crystal & case & method & remark & ⁷¹Ga quadrupolar coupling constant C_Q [MHz] \\
\hline
amorphous Ga-Zn mixed oxide with a molar Ga-to-Zn ratio of 5:1 & Ga atom (bonded to 5 O; 3.68 Å from the defect) at interstitial H (charge -1; as a hydroxyl; nearest metals Zn at 2.5 Å, Ga at 2.5 Å, Ga at 2.5 Å, Ga at 2.6 Å and Ga at 2.8 Å) & HSE06 on r2SCAN geometries & such values missed their lab check; a learned potential made the glass; metals trap two of the electrons; includes a lasting rearrangement of the glass & -16.8 \\